Calculated properties

the gas-phase reaction Zr(NMe2)3(Me-amd) → Zr(NMe2)3 + Me-amd (Me-amd: N,N'-dimethylacetamidinato) was studied in PBE0-D3(BJ), where its shortest Zr-N bond to the ligand that leaves, measured in the reactant before dissociation equals 2.224 Å, its longest Zr-N bond length to the leaving ligand in the reactant equals 2.320 Å, its Wiberg-Mayer bond order to the leaving group (total) equals 0.94, its q$_{Bader}$(LG), reactant (LG = leaving group) equals -0.66 e and its vertical electronic dissociation energy (unrelaxed fragments) equals 503 kJ/mol.